Mn4Sb2AsP (P-3m1, no. 164) | SevenNet-0 (machine-learned potential) | lowest Γ-point phonon frequency excluding acoustic modes (imaginary reported as negative) 59.31 cm-1